When the point defect Ga$_{\mathrm{Zn}}$ in HgZnSe$_2$ [No. 122] (1 out of 8) is calculated with HSE, the theoretical widest gap near the Fermi level is 0.789 eV and the theoretical gap between filled and empty levels is 0.000 eV.

When the point defect Ca$_{\mathrm{Ti}}$ in cubic SrTiO$_3$ [No. 221] (1 out of 8) is calculated with r²SCAN, the lattice constant a is 3.962 Å and the change in volume per atom is 4.265 %.

When the point defect Cd$_{\mathrm{Al}}$ (site 6 of 8) in Al$_8$AsSb$_7$ [No. 156] (1 out of 32) is calculated with LDA (remark: doubtful), the net spin moment of the cell is 0.417 μB and the largest spin moment on one atom is 0.040 μB.

We ran r2SCAN+rVV10 on a freestanding sheet of Ag$_2$TcI$_6$ [No. 148] (2-layer) (remark: doubtful: the average over energy may be far from the value at the Fermi level itself, and can even change the other way) and found that its density of states within about 0.2 eV of the Fermi level is 1.003 states/eV per atom.

We ran r2SCAN+rVV10 on tetradymite-type Bi$_2$Te$_2$Se [No. 166] and found that its theoretical widest gap near the Fermi level is 0.550 eV and its theoretical gap between filled and empty levels is 0.550 eV. In experiments on it, the band gap is 0.3 eV (n-type).

We ran vdW-DF on ScZr$_2$Zn$_3$(110) [No. 123] (9.3 Å slab) and found that its work function is 3.11 eV.

We ran HSE on ZrPd$_2$Al$_5$(100) [No. 139] (10.2 Å slab) and found that its work function is 4.52 eV.

We ran vdW-DF-cx on the point defect In$_{\mathrm{Ti}}$ in 1T-TiTe$_2$ [No. 164] (1 out of 9) and found that its density of states within about 0.4 eV of the Fermi level is 0.520 states/eV per atom.

We ran optB88-vdW on BaAg$_2$HfSe$_4$(001) [No. 23] (4.2 Å slab) and found that its ionization energy is 5.75 eV.

We ran rVV10 on the point defect Co$_{\mathrm{Pt}}$ in PtN$_2$O$_2$ [No. 166] (1 out of 7) (remark: doubtful: the cell isn't fully relaxed) and found that its theoretical widest gap near the Fermi level is 0.880 eV and its theoretical gap between filled and empty levels is 0.239 eV.

We ran EAM (force field) on AuCu$_4$ [No. 71] (remark: without LO-TO splitting) and found that its top optical phonon is 244 cm-1.

When VFe$_2$Pt$_3$ [No. 123] is calculated with GGA-PBEsol, the net moment is 1.04 μB/atom.

When Ni substituting for V (12-fold site) in V3B2 [P4/mbm] (8.33% Ni) is calculated with GGA-PBEsol, the density of states within about 0.4 eV of the Fermi level is 0.505 states/eV per atom.

We ran r²SCAN on a neutral Sn interstitial in La12AlSn3 [P4/mmm] (32-atom cell) and found that its density of states within about 0.4 eV of the Fermi level is 1.044 states/eV per atom.

We ran r²SCAN on BaTiV2O8 [C2/m] and found that its energy of formation is -2.98 eV/atom.

When In substituting for Sn (next to 6 S) in NbSn2S5Se [P1] (1 in 8) is calculated with vdW-DF3-opt2, the density of states within about 0.4 eV of the Fermi level is 0.239 states/eV per atom.

We ran HISS+SOC on Co4Hf2Si3Ge [Amm2] and found that its density of states within about 0.4 eV of the Fermi level is 0.271 states/eV per atom.

When FePt$_2$Au(11$\bar{2}$0) [No. 166] (8.3 Å slab) is calculated with GGA-PBEsol, the theoretical band gap is 0.00 eV.

When Y$_4$C$_2$Te(11$\bar{2}$0) [No. 166] (5.5 Å slab) is calculated with r²SCAN, the mean distance to the nearest neighbour is 2.452 Å, the distance between the film's outermost nuclei is 4.802 Å and the shortest distance between two atoms is 2.275 Å.

We ran OFR2 on the point defect Cd$_{\mathrm{Al}}$ (site 2 of 2) in In$_4$Al$_2$NP$_5$ [No. 6] (1 out of 4) (remark: doubtful: it includes the strain energy of another functional's geometry) and found that its substitution energy is 1.83 eV.

When BaSnGe [P2/c] is calculated with vdW-DF2, the density of states within about 0.4 eV of the Fermi level is 0.169 states/eV per atom.

When Rb$_4$KI$_5$(110) [No. 139] (14.5 Å slab) is calculated with LDA, the theoretical band gap is 3.58 eV.

We ran GGA-PBEsol on CaYCuTe$_3$ [No. 11] and found that its bulk modulus is 41 GPa.

When the point defect V$_{\mathrm{Zr}}$ (q = 0) in ZrPd$_6$Au$_2$ [No. 12] (36 atoms per supercell) is calculated with BEEF-vdW, the density of states within about 0.4 eV of the Fermi level is 0.728 states/eV per atom.

We ran MACE-MPA-0 (machine-learned potential) on the point defect Cu$_{\mathrm{Rh}}$ in RhPd$_7$ [No. 225] (1 out of 4) and found that its substitution energy is -0.38 eV.

When the (100) surface of RhAu3Cu4 [C2/m] (8.0 Å film) is calculated with GGA-PBEsol, the surface energy is 1.69 J/m2.

When Pt$_4$Ag(10$\bar{1}$1) [No. 166] (4.8 Å slab) is calculated with vdW-DF-C09 (remark: doubtful: it includes the strain energy of another functional's geometry), the surface energy is 2.35 J/m2.

When the point defect V$_{\mathrm{Li}}$ (q = 0) (site 4 of 6) in Li$_3$TaO$_4$ [No. 13] (48 atoms per supercell) is calculated with LDA, the net spin moment of the cell is 1.007 μB and the largest spin moment on one atom is 0.278 μB.

We ran GGA-PBEsol on the point defect V$_{\mathrm{Al}}$ (q = 0) (next to 1 As and 3 P) in In$_4$Al$_3$P$_2$As$_5$ [No. 8] (56-atom supercell, elemental reference states) and found that its defect formation energy is 3.29 eV.

When the (10-10) surface of Sr2PtIn6 [P-3m1] (11.2 Å film) is calculated with rev-vdW-DF2, the work function is 3.29 eV.

We ran LDA on RhSbS(001) [No. 198] (9.0 Å slab) (remark: doubtful: it includes the strain energy of another functional's geometry) and found that its surface energy is 1.26 J/m2.

We ran GGA-PBEsol on Ge$_4$SnSiN$_8$ [No. 160] and found that its hole mass (harmonic mean over directions) is 0.718 m_e, its shear modulus (Hill average) is 162.1 GPa, its Young's modulus (Hill average) is 394.0 GPa, its elastic constant C11 is 474.4 GPa, its elastic constant C12 is 128.6 GPa and its elastic constant C13 is 93.58 GPa.